Simulation summary

Within r2SCAN+rVV10//rev-vdW-DF2, the formation of Mo(NH2)(HF)* from Mo(NH3)F* on the Mo/N-terminated (001) surface of β-Mo2N (remark: this method puts whole depositions too far uphill) is found to have a ΔE of reaction with adsorbates at infinite separation of 1.09 eV.